DFT results

At the r²SCAN shifted to the HSE06 gap level, ScCmO3 (#62) shows a real part of the refractive index for E ∥ a at 589 nm of 2.12, a refractive index nb at 589 nm of 2.08 and a c-axis refractive index at 589 nm of 2.13.

At the r²SCAN+rVV10 shifted to the HSE06 gap level, KTlS3 (#36) shows a real part of the refractive index for E ∥ a at 589 nm of 3.05, a refractive index nb at 589 nm of 2.52 and a c-axis refractive index at 589 nm of 2.68.